{"formula": "hexagonal Al1 Au1 Ti1", "sg": "P6₃/mmc, #194", "case": "(101̄0) biaxial strain, ε = +0.75%", "xc": "HSE", "calculated band gap [eV]": 0.00}
{"formula": "tetragonal Ag2 Ge2 Sm1", "sg": "I4/mmm, #139", "case": "(001)-plane biaxial strain: +2%, cell clamped out of plane", "xc": "GGA-PBEsol", "mean distance to the nearest neighbour [Å]": 2.697, "shortest distance from Ag to its first shell of neighbours [Å]": 2.639, "longest distance from Ag to its first shell of neighbours [Å]": 2.639}
{"formula": "tetragonal Al6 Mo1 Nb1", "sg": "P4/mmm, #123", "case": "under uniaxial strain of -1.5% in the [001] direction", "xc": "mBEEF", "density of states within about 0.2 eV of the Fermi level [states/eV per atom]": 0.450, "energy relative to the unstrained cell [meV/atom]": 2.718, "uniaxial stress, positive in tension [GPa]": -3.552}
{"formula": "Pb3ZrTiRuO9", "sg": "Amm2", "xc": "r2SCAN+rVV10", "volume [Å³/atom]": 13.0}